DFT results

RPBE//r²SCAN+rVV10 predicts that the etch step (*N)2(*NH)Si(OH) + H2O(g) → (*N)2Si(OH)2···*NH2 (H2O adding across the Si-N back bond (to *NH), with a neighbouring group of the surface as the proton's relay) on Si3N4 (amorphous, surface NH2: 4.3 nm⁻², surface NH: 4.3 nm⁻²) (reacting Si (pre-reaction bonds Si–O 1.64, Si–N 1.71/1.79/1.86 Å), 1.16 nm² slab cell) (remark: not checked against measurements; one patch of a glass that a learned potential made; one site of one small amorphous model; the surface is metastable, as it has a lower form) has an E_ads = E(surface + reactant) − E(surface) − E(reactant) of -0.29 eV.
HSE06-D3(BJ) on r²SCAN+rVV10 geometries predicts that an individual Se atom on a defect-free, free-standing trigonal prismatic (1H) WS2 monolayer (remark: r2SCAN+rVV10 missed the one such barrier measured; bonds of the sheet break open; new bonds form within the sheet; partly strain, at r2SCAN+rVV10's lattice constant) has an ETS for permeation (relative to the free atom) of 5.81 eV.